DFT results

Zr6FeSb2 (space group P31m, trigonal), substitutional Hf on the Zr site (Hf_Zr) (14-fold site), 1 in 18 by DFT (r2SCAN) => unit cell dimension a 7.805 Å, lattice parameter c 3.619 Å, average nearest-neighbor distance at the 2-coordinate dopant site 2.587 Å, atomic volume change ΔΩ/Ω_0 -0.206 %
Rb2NaMgF6 (space group I4/mmm, tetragonal), substitutional Cs on the Rb site (Cs_Rb), 1 in 6 by DFT (r2SCAN) => unit cell dimension a 5.987 Å, lattice parameter c 8.477 Å, average nearest-neighbor distance at the 12-coordinate dopant site 3.025 Å, atomic volume change ΔΩ/Ω_0 1.245 %